a-HfO2 (6.7 OH/nm²), band of the O-H stretch of hydrogen-bonded OH bonded to Hf (one mode per cell), 1.2 nm² cell / r²SCAN+rVV10 (remark: one small patch, and a learned potential made the glass) / mean bond distance of the stretching bonds 0.970 Å / interatomic force constant along the bond axis, from the Cartesian Hessian 45.8 eV/Å² / hydrogen-bonding distance r(H···O) 2.19 Å